Computed values

SnSi10C in Pm, neutral Si vacancy (site 7 of 10), 48-atom cell by DFT-PBEsol (remark: doubtful) -> total spin magnetic moment of the cell 0.248 μB, maximum spin magnetic moment on a single atom 0.072 μB
YVO₃ in Pnma, Se(O) (5-fold site), site fraction 1/24 by DFT-r2SCAN -> total spin magnetic moment of the cell 16 μB, maximum spin magnetic moment on a single atom 1.635 μB
wolframite-type ScTaO4 in P2/c, H substituting for O (next to 2 Sc and 1 Ta), 1 in 16 by DFT-r2SCAN -> total spin magnetic moment of the cell 1 μB
Mg₂FeTaO₆ in R3, Ta(Fe)×, cell size N_atoms = 40 by DFT-PBEsol (remark: not the ground state) -> total spin magnetic moment of the cell 13 μB, maximum spin magnetic moment on a single atom 3.511 μB